First-principles data

[optB88-vdW//rev-vdW-DF2] N(CH₃)₂ adsorbed on the silicon-terminated (112) face of tetragonal MoSi₂ already carrying 14.5 silicon adatoms per square nanometer, A = 1.65 nm² (remark: the same calculation in rev-vdW-DF2 missed its lab check on clean surfaces; the surface itself rearranges; the search may have missed a lower arrangement of the layer; the clean surface's cell may differ in width): ΔΔE_ads vs. clean surface (positive = weaker binding) = -0.22 eV
[harmonic transition-state theory on rev-vdW-DF2] reaction of adsorbed ScCp2Cl with adsorbed Al(C₂H₅)₂ to give adsorbed ScCp2 and adsorbed Al(C₂H₅)₂Cl on the Al/Sc-terminated (111) surface of Al₃Sc (remark: this method missed its lab check on barriers; the path may rise further; only an estimate, as no saddle converged): log10 of the forward rate constant in s⁻¹ at 200 °C, per site at unit coverages = 5.8, log10 of the forward rate constant in s⁻¹ at 300 °C, per site at unit coverages = 6.7, log10 of the forward rate constant in s⁻¹ at 400 °C, per site at unit coverages = 7.4, lg(k_rev/s⁻¹) at 300 °C, site-normalised, unit coverages = 7.1
[ωB97M-V//ωB97X-D3(BJ)] gas-phase dissociation Rh(acac)2 → Rh(acac) + acac, acac: acetylacetonato (remark: not checked against measurements; a ground state's spin is unsure; spin-contaminated): D_0 = 3.94 eV
[ωB97M-V//ωB97X-D3(BJ)] the gas-phase oxidative addition Pt(PF3)3 + H2 → PtH2(PF3)3 (remark: this method missed its lab check on transition metals' reaction enthalpies; the path may end in a higher isomer of the product): ΔH_rxn at 298 K = -14.3 kJ/mol, reaction free energy ΔG at 100 °C and 1 bar = 31.8 kJ/mol, reaction free energy ΔG at 200 °C and 1 bar = 44.4 kJ/mol, reaction free energy ΔG at 300 °C and 1 bar = 57.1 kJ/mol, reaction free energy ΔG at 400 °C and 1 bar = 69.8 kJ/mol
[RPBE//rev-vdW-DF2] adsorbed Nb[N(CH₃)₂]2 on the silicon-terminated (10-12) surface of NbSi₂ (remark: the same calculation in rev-vdW-DF2 missed its lab check): formation energy ΔE_f with respect to solid niobium and gaseous CH₄, NH₃ and H₂ = 3.38 eV
[LAK + Boltzmann transport with a constant relaxation time] Cu2HfIn [Fm-3m], r2SCAN structure (remark: the same calculation in r2SCAN missed its lab check on Hall coefficients for a constant mean free path): low-field ordinary Hall constant at 295 K (positive if hole-like) = -2.35 ×10⁻¹⁰ m³/C
[a collision-limit estimate on r2SCAN-D4//PBE0-D3(BJ) with Lindemann falloff] gas-phase reaction SiH3OCH(CH2N(CH3)2)(CH3) → SiH3OCH(CH2NCH3)(CH3) + CH3 (remark: not checked against measurements): log10(k_max / s⁻¹) at 300 °C in 100 Pa N₂, with k_max an upper bound on the rate constant = -6.5
[harmonic transition-state theory on rev-vdW-DF2] *(CH₃)₂NNH₂ → *CH₃N(CH₂)NH₂ + *H on Ir(111) predosed with fluorine to 11.6 atoms nm⁻², A = 1.03 nm² (remark: this method missed its lab check on clean surfaces' barriers; any barrier to entering the layer is left out; may be too fast, as any rise to the separated fragments isn't counted): log10 of the reactive uptake coefficient at 300 °C, excluding site blocking by the layer = 0.0
[r2SCAN+rVV10] HfO₂ (polar orthorhombic Pca2₁) doped with Gd on 6.25% of the cation sublattice and charge-balanced by vacancies on 1.56% of O sites, (111) layer biaxially strained by -3%, one Hf₃₀Gd₂O₆₃ quasirandom cell, no configurational averaging (remark: not checked against measurements): unit-cell dimension a = 5.179 Å, lattice constant b = 4.987 Å, cell length c = 5.043 Å
[LAK on r2SCAN geometries] low-density amorphous InGaZnO₄ (5.24 g/cm³), O atom (bonded to 1 In, 1 Ga and 1 Zn; 1.92 Å from the defect) at interstitial H (charge -1; as a hydroxyl; nearest metals Ga at 2.4 Å, Zn at 2.5 Å, Zn at 2.5 Å, In at 2.6 Å and In at 3.1 Å) (remark: such values missed their lab check; a learned potential made the glass; metals trap two of the electrons, and in HSE06 such forms are almost never as stable as charge +1; includes a lasting rearrangement of the glass): ¹⁷O quadrupolar coupling constant C_Q = 3.78 MHz
[B2GP-PLYP-D3(BJ)//ωB97X-D3(BJ)] gas-phase dissociation iBu → CH3CH(CH)CH3 + H, parent molecule: isobutyl radical (remark: not checked against measurements): D_0 = 4.54 eV
[r2SCAN+rVV10] Q³ α-cristobalite SiO₂(101) surface (4.9 SiOH nm⁻²), band of the rock of CH3 bonded to N (mixed with the antisymmetric deformation of CH3 bonded to N; the 2nd highest in wavenumber of 5 such; one mode per cell) at the reacting site after the step O-H* + SiMe2(NMe2)2 → O-SiMe(NMe2)2* + CH4, simulation cell of 1.6 nm² (remark: the product may have lower forms): proportion of the band due to the named motion = 56 %
[r2SCAN+rVV10] polar tetragonal (P4mm) PbZr₀.₅Ti₀.₅O₃(001) slab between the (001) faces of two short-circuited aluminum electrodes, 17 cation planes thick, ending in PbO, ordered alloy, fcc Al strained to fit the film, abrupt single-domain model, planes counted from the interface that the polarization points away from (remark: not checked against measurements; an electrode reconstructed): DOS at the Fermi level in cation layer 1 = 0.016 per eV per cation, DOS at the Fermi level in cation layer 2 = 0.0034 per eV per cation, DOS at the Fermi level in cation layer 3 = 0.00062 per eV per cation, DOS at the Fermi level in cation layer 4 = 0.00021 per eV per cation, DOS at the Fermi level in cation layer 5 = 1.3e-05 per eV per cation, DOS at the Fermi level in cation layer 6 = 6.9e-06 per eV per cation
[HSE06 on r2SCAN+rVV10 geometries] Al:HfO₂ (polar Pca2_1, 12.5% cation substitution, adjacent cation planes ⊥ a filled in sequence, compensating vacancies on 3.12% of O sites), uniform P → −P switching, O through the cation planes via Pbcm, unstressed Hf₂₈Al₄O₆₂ cell: computed VBM–CBM gap (at the transition state) = 4.97 eV
[HSE06] diamond-cubic Ge, chromium diffusing interstitially, path: the lowest for long-range travel, charge +1 (remark: the same calculation in r2SCAN missed its lab check): migration volume ΔV_m = ∂E_m/∂P = 5.1 Å³, ∂E_m/∂ε_biax in the (001) plane, tensile strain positive = -30 meV/%, minimum strain derivative of the migration barrier over orientations, uniaxial stress along [110] (tensile strain positive) = -26 meV/%, maximum strain derivative of the migration barrier over orientations, uniaxial stress along [110] (tensile strain positive) = -3 meV/%
[PBE0-D3(BJ)//ωB97X-D3(BJ)] gas-phase dissociative ionization e⁻ + AsH(iPr) → AsH + iPr⁺ + 2 e⁻ (remark: not checked against measurements): thermodynamic threshold (T = 0 K) = 9.62 eV
[r²SCAN] non-crystalline In–Ga–Zn oxide with [In]:[Ga]:[Zn] = 3:1:1, Ga atom (bonded to 4 O; 3.08 Å from the defect) at interstitial H (charge +1; as a hydroxyl; nearest metals In at 2.4 Å, In at 2.5 Å, In at 2.6 Å, Ga at 3.1 Å and In at 3.1 Å) (remark: not checked against measurements; a learned potential made the glass; without the cell's charged background, about 0.2 eV higher per unit of positive charge; with the core hole its sign may differ): initial-state ΔBE(Ga 1s) vs. the Ga mean in the defect-free film = 0.15 eV, ΔE_B(Ga 1s, initial state) with respect to the same site in the defect-free cell = 0.04 eV
[rev-vdW-DF2//r2SCAN+rVV10] β-Si₃N₄(0001) with 6.0 surface NH₂ and 6.0 surface NH species per square nanometre, reaction N-SiH2Cl* + N2H4 → N-SiH2(NHNH2)* + HCl (co-reactant's ligand exchange; following N-H* + SiH2Cl2 → N-SiH2Cl* + HCl; the grafted Si is bonded to one NH of the surface), surface supercell of 1.50 nm² (remark: not checked against measurements; other bonds change too): energy of reaction between isolated reactants and isolated products = 0.47 eV, energy change from separated reactants to products still adsorbed on the surface = -0.53 eV, E_des of the gaseous product = 0.99 eV
[PBEsol (partly with r2SCAN force constants) + T-matrix and Boltzmann transport] c-BAs, Hf(B), charge state +1, off-center Hf, free-carrier scattering neglected, defect concentration 1×10²⁰ cm⁻³ (remark: the same calculation in r2SCAN missed its lab check on dopants that give free carriers; from a small supercell, whose images affect the defect strongly): decrease in the lattice contribution to the thermal conductivity at 300 K = 93 %, increase in inverse thermal conductivity at 300 K = 11 m K/kW
[RPBE] 5-atom ruthenium cluster on the (110) surface of tungsten, lowest-energy isomer identified, without surface reaction (remark: the same calculation in r2SCAN+rVV10 missed its lab check): energy gain per atom on clustering of isolated adatoms (positive if clustering is favourable) = 0.01 eV, dissociation energy for loss of one atom as an isolated adatom = 0.00 eV, formation energy per metal atom (reference: bulk metal) = -0.16 eV, E_b = (E_slab + n E_atom − E_cluster/slab)/n = 6.14 eV, energy to split into supported clusters of 3 and 2 atoms = 0.24 eV
[r2SCAN ΔSCF on r2SCAN+rVV10 geometries] Al₂O₃ (amorphous, 7.2 surface F per nm²), Cl atom (bonded to Al; one of 2 alike) of intact adsorbed AlCl3, coverage 0.90 × 10¹⁴ cm⁻² (remark: not checked against measurements; one small patch, and a learned potential made the glass; the surface is metastable, as it has a lower form; a bond of the surface opens): ΔBE(Cl 2p3/2) vs. Cl bonded to Al in AlCl₃(g) = -1.30 eV, initial-state Cl 2p3/2 chemical shift referenced to Al-bonded Cl in the free AlCl₃ molecule = -0.69 eV, screening term in ΔE_B(Cl 2p3/2) relative to Al-bound Cl in AlCl₃(g) = -0.61 eV
[ωB97M-V//ωB97X-D3(BJ)] the gas-phase dissociative ionization e⁻ + OsO2F2 → OsOF2 + O⁺ + 2 e⁻ (remark: not checked against measurements): thermodynamic threshold (T = 0 K) = 18.22 eV
[PBE0-D3(BJ)/SMD//B3LYP-D4] aqueous-phase scission of the germanium–oxygen bond in Ge(OH)₂F-OGe(OH)₃ (a molecular model for GeO₂) by H₂O₂ (whose oxygen–oxygen bond stays intact), explicit solvation by 3 further H2O, 1 mol dm⁻³ etchant, by an associative mechanism (remark: this method missed its lab check; the change with temperature is unreliable): log₁₀(k_TST/s⁻¹) per bond (80 °C, [etchant] = 1 M) = 5.1
[ωB97M-V//r2SCAN+rVV10] fluorinated monoclinic ZrO2(-111), with 18.0 F per nm², reaction ZrH* + 3 F* → Zr vacancy + ZrHF3(g) at a top Zr atom (originally bonded to already come out onto the surface, 6.4 Å from its site, and has 6 F), in a rebuilt form of the surface, 1.33 nm² cell (remark: not checked against measurements; includes a rearrangement of the surface; the surface has many rebuilt forms, and lower ones may exist; the surface is metastable, as it has a lower form): E_des of the etch product = 2.61 eV
[rev-vdW-DF2 on r2SCAN+rVV10 geometries] one Au atom on a perfect GaSe monolayer without a substrate (remark: not checked against measurements; may not be converged; a trap on the path costs more to leave): activation energy for penetration of the sheet from the site where it lands = 0.92 eV
[LAK on r2SCAN geometries] non-crystalline In–Ga–Zn oxide with [In]:[Ga]:[Zn] = 1:1:2, In atom (neighbours O at 2.06, 2.12, 2.14 and 2.37 Å; nearest metal Zn at 2.80 Å; 1.93 Å from the defect) with the most spin in its sphere at an O vacancy holding one H (charge 0; as H on metal; the missing O was bonded to 2 Ga and 1 Zn; nearest metals In at 1.9 Å, Zn at 2.2 Å, Ga at 2.7 Å, In at 3.0 Å and Ga at 3.1 Å) (remark: not checked against measurements; a learned potential made the glass; it may ionize in a larger cell; the isotropic part lacks core polarization; this form is never the stable one in HSE06): isotropic hyperfine parameter a for In-115 = 4163 MHz, ¹¹⁵In hyperfine interaction along the principal axis of weakest coupling = 4076 MHz, ¹¹⁵In HFCC (intermediate-magnitude principal component) = 4083 MHz, principal hyperfine parameter A_ii of ¹¹⁵In (largest in magnitude) = 4331 MHz
[LDA] HfO₂ (polar orthorhombic Pca2₁) doped with Ni on 3.12% of the cation sublattice and charge-balanced by vacancies on 1.56% of O sites, relaxed lattice parameters and positions (zero stress), one Hf₃₁NiO₆₃ SQS, no configurational averaging (remark: not checked against measurements): B_H = 229 GPa, G_VRH = 112 GPa
[PBEsol at r2SCAN's lattice] β-Ga₂O₃, C(O)–Zr(Ga), q = -1, 6-coordinate Ga and 4-coordinate O sites, point group C1: ⟨d(C–Ga)⟩ over 2 Ga neighbors of the defect C = 1.892 Å
[r2SCAN+rVV10] bare Mo(110), reaction MoCp2H2 → MoH(C5H5)2* + H* (MoCp2H2 = bis(cyclopentadienyl)dihydridomolybdenum) at a full inhibitor layer of acetic acid (bound by AcOH → C2H3O* + O* + ½ H2; 3.9 per nm²), less one molecule per cell,, 1.54 nm² cell (remark: not checked against measurements; the inhibitors move aside, over an unknown barrier): adsorbed-product state energy with respect to the isolated reactants = -1.19 eV
[r2SCAN+rVV10//rev-vdW-DF2] CH₃C(N)NC(CH₂)CH₂O* + O* -> CH₃C(N)NC(CH₂)CHO* + OH* on Cu (111) (remark: the same calculation in rev-vdW-DF2 missed its lab check): activation barrier from reactants adsorbed at infinite separation = 1.30 eV
[PBEsol + Landauer transport] Mo substituting for Ru at the Σ3 (112)[1-10] symmetric tilt grain boundary in CsCl-type RuAl, 2.29 solute atoms per nm² (remark: the same calculation in r2SCAN missed its lab check on pure metals' clean boundaries; may not be converged): impurity-induced excess boundary resistance (resistance × area) = 0.321 fΩ m², AR = 0.944 fΩ m², mean electron reflectance = 56.3 %, area-normalised Landauer conductance, G/A = 0.5971 ×10¹⁵ S/m²
[ωB97M-V/C-PCM//B3LYP-D4] Ge-Si bond-breaking step in wet etching of SiGe (modeled by the GeH(GeH₃)(SiH₃)-SiH₃ cluster) by liquid water, direct mechanism in pure water, no adduct, 3 extra explicit H2O (remark: this method missed its lab check; the change with temperature is unreliable; ωB97M-V's barriers for Ge and SiGe are far above those from measured etch rates): log10 of the reaction rate per bond in 1/s from the Eyring equation for pure water at 80 °C = -19.4, log10 of the reaction rate per bond in 1/s from the Eyring equation for pure water at 160 °C = -14.7